First-principles data

Mn at the Σ11 (113)[1-10] symmetric tilt grain boundary in fcc Cu, substituting for Cu, 3.14 solute atoms per nm² / PBEsol + Landauer transport (remark: the same calculation in r2SCAN missed its lab check on pure metals' clean boundaries; what a magnetic solute adds depends strongly on the functional; may not be converged) / RA_doped − RA_clean: 0.159 fΩ m² / ASR (area-specific resistance): 0.224 fΩ m² / mean probability of electron backscattering at the interface: 20.3 % / ballistic Landauer conductance per unit area: 0.9058 ×10¹⁵ S/m²
Zn at the Σ9 (114)[11̄0] symmetric tilt boundary in body-centred cubic Mo, solute in place of Mo, solute density per area 2.37 nm⁻² / r²SCAN + Landauer transport (remark: this method missed its lab check on pure metals' clean boundaries; may not be converged) / RA_doped − RA_clean: -0.060 fΩ m² / ASR (area-specific resistance): 0.830 fΩ m² / mean probability of electron backscattering at the interface: 50.5 % / ballistic Landauer conductance per unit area: 0.6082 ×10¹⁵ S/m²
Zn at the symmetric (101̄2)[12̄10] tilt GB in Ru (hcp), solute in place of Ru, solute density per area 2.92 nm⁻² / PBEsol + Landauer transport (remark: the same calculation in r2SCAN missed its lab check on pure metals' clean boundaries; may not be converged) / RA_doped − RA_clean: 0.031 fΩ m² / ASR (area-specific resistance): 0.575 fΩ m² / mean probability of electron backscattering at the interface: 49.9 % / ballistic Landauer conductance per unit area: 0.8675 ×10¹⁵ S/m²
interstitial C at the asymmetric 52.2° grain boundary (3 -4 0)/(2 -11 10) (Σ75) in CsCl-type NiAl, site ranked 35 of 108 from the most stable by a learned potential, 0.81 solute atoms per nm² / r²SCAN + Landauer transport (remark: this method missed its lab check on pure metals' clean boundaries; may depend on the cell's size; may not be converged) / RA_doped − RA_clean: 0.092 fΩ m² / ASR (area-specific resistance): 0.815 fΩ m² / electron reflection coefficient R (mean), (3 4̄ 0) side incidence: 45.4 % / electron reflection coefficient R (mean), (2 1̄1 10) side incidence: 45.9 % / ballistic Landauer conductance per unit area: 0.5601 ×10¹⁵ S/m²